Computed values

a-SiO$_{2}$ with an areal fluorine density of 4.1×10¹⁴ cm⁻², ligand transfer F* + Ga(NMe2)3 → NMe2* + GaF(NMe2)2, which hands NMe2 to a top Si atom (originally bonded to 3 O and 1 F), 1.45 nm² cell
functional: rev-vdW-DF2//r2SCAN+rVV10
remark: not checked against measurements; one patch of a glass that a learned potential made; the surface is metastable, as it has a lower form
adsorption energy of the reactant in the initial state, negative when bound: -0.98 eV